Calculated properties

When the (001) facet of potassium nickel chloride (K₂NiCl₄) (I4/mmm, tetragonal) (thickness t = 15.0 Å) is calculated with PBEsol+SOC, the net magnetization is 0.09 μ_B/atom.
We ran EV93 on cesium chromium selenide (CsCrSe₂) (R3̄m, rhombohedral) and found that its net magnetization is 0.75 μ_B/atom.
When manganese zirconium sulfide (MnZrS₃) (P2₁/m, monoclinic) is calculated with PBEsol+SOC, the net magnetization is 0.96 μ_B/atom.
We ran r2SCAN meta-GGA on titanium tungsten cobalt silicide (TiWCo₂Si₄) (P2/m, monoclinic) and found that its net magnetization is 0.13 μ_B/atom.
We ran vdW-DF-C09 on a (001) film of FeRh2Al8 (about 11 Å thick (on the ordered crystal's own axes)) (remark: not the ground state) and found that its net magnetization is 0.06 μ_B/atom.
When a slab cut parallel to the (100) plane of intermetallic ZrTiAg (thickness ~9 Å, Hg replacing the outermost Ag atoms) is calculated with DFT (PBEsol) (remark: doubtful), the net magnetization is 0.11 μ_B/atom.
When the (101) facet of intermetallic V₄Fe₅Al (P4/mmm, tetragonal) (thickness t = 11.1 Å) is calculated with DFT (PBEsol) (remark: doubtful), the net magnetization is 0.12 μ_B/atom.
When intermetallic MnNi₃ (I4/mmm, tetragonal) is calculated with r2SCAN meta-GGA (remark: not the ground state), the net magnetization is 1.36 μ_B/atom. When MnNi3 (Cu3Au type, Pm-3m) is measured, the saturation moment per atom is 1.1 μB (0 K, ordered state).
We ran MGGAC on the (101) facet of intermetallic Nb₅Cr₄Fe (P4/mmm, tetragonal) (thickness t = 12.0 Å) and found that its net magnetization is 0.60 μ_B/atom.
When the (112̄0) facet of AlB2-type CrB₂ (thickness t = 4.4 Å) is calculated with DFT (PBEsol), the net magnetization is 0.12 μ_B/atom.
We ran r2SCAN+rVV10 on the (11-20) surface of NiAgCu5 (R3m) (5.2 Å film) and found that its net magnetization is 0.09 μ_B/atom.
We ran DFT (PBEsol) on the (001) surface of Cr4SnS8 (F-43m) (5.0 Å film) and found that its net magnetization is 0.88 μ_B/atom.
When intermetallic MnPt₃Cu (Cmcm, orthorhombic) is calculated with r2SCAN+rVV10 (remark: not the ground state), the net magnetization is 0.90 μ_B/atom.
When the (0001) facet of rhombohedral EuOF (thickness t = 12.8 Å) is calculated with HSE06 hybrid DFT, the net magnetization is 2.00 μ_B/atom.
When CaMnFeC2 (Fdd2) is calculated with DFT (PBEsol), the net magnetization is 0.05 μ_B/atom.
When the (110) facet of neptunium oxide (NpO₂) (Fm3̄m, cubic) (thickness t = 9.4 Å) is calculated with TASK, the net magnetization is 1.00 μ_B/atom.